First-principles data

crystal & symmetry & system & method & remark & formation energy [eV] \\
\hline
MgPb$_3$SnS$_5$ (magnesium lead tin sulfide) & No. 8 & Mg$_\text{i}^{0}$ center, 30-atom cell, μ$_i$ = μ$_i$(pure element) & r2SCAN+rVV10 & - & 0.18 \\
Al$_4$N$_2$PAs & No. 156 & V$_\text{N}^{0}$ center (site 2 of 2), 32-atom cell, μ$_i$ = μ$_i$(pure element) & PET-MAD-S 1.6 (machine-learned potential) & - & 4.15 \\
intermetallic CoPtNi$_6$ & No. 187 & Pt$_\text{Ni}^{0}$ center (site 1 of 2), 24-atom cell, μ$_i$ = μ$_i$(pure element) & hybrid DFT (HSE06) & doubtful: it includes the strain energy of another functional's geometry & -0.31 \\
Y3RuAl3Sn2 & P31m & neutral Sn vacancy, 27-atom cell, from the pure elements & hybrid DFT (HSE06) & doubtful: it includes the strain energy of another functional's geometry & 2.60 \\
Tl$_2$BiAsTe$_4$ & No. 10 & V$_\text{Tl}^{0}$ center (site 1 of 2), 32-atom cell, μ$_i$ = μ$_i$(pure element) & hybrid DFT (HSE06) & doubtful: it includes the strain energy of another functional's geometry & 0.89 \\
Hf$_2$Zr$_2$TiS$_{10}$ (hafnium zirconium titanium sulfide) & No. 8 & V$_\text{S}^{0}$ center (site 10 of 10), 30-atom cell, μ$_i$ = μ$_i$(pure element) & r2SCAN+D3(BJ) & - & 3.75 \\
Mg$_2$Zn$_4$SeTe$_5$ & No. 156 & V$_\text{Te}^{0}$ center (site 4 of 5), 36-atom cell, μ$_i$ = μ$_i$(pure element) & r2SCAN+D3(BJ)-ATM & - & 3.59 \\
Sr$_2$PtNi$_3$Sb$_4$ (strontium platinum nickel antimonide) & No. 115 & V$_\text{Ni}^{0}$ center (4-fold site), 30-atom cell, μ$_i$ = μ$_i$(pure element) & DFT (r2SCAN) & - & -0.20 \\
intermetallic Ta$_2$NbRh$_2$Co$_7$ & No. 99 & V$_\text{Nb}^{0}$ center, 48-atom cell, μ$_i$ = μ$_i$(pure element) & DFT-PBEsol & - & 4.25 \\
Zr$_2$Pd$_2$Cu$_2$GaAl & No. 115 & Pd$_\text{Cu}^{0}$ center, 32-atom cell, μ$_i$ = μ$_i$(pure element) & vdW-DF & doubtful: it includes the strain energy of another functional's geometry & -0.51 \\
intermetallic Rh$_3$Zn & No. 139 & Zn$_\text{Rh}^{0}$ center (site 1 of 2), zinc-rich, 32 atoms/cell & r2SCAN+D3(BJ)-ATM & - & -0.17 \\
HfNb3C2N2 & Cm & neutral C-on-N antisite (next to 2 Hf and 4 Nb), 32-atom cell, from the pure elements & DFT-PBEsol & - & 1.74 \\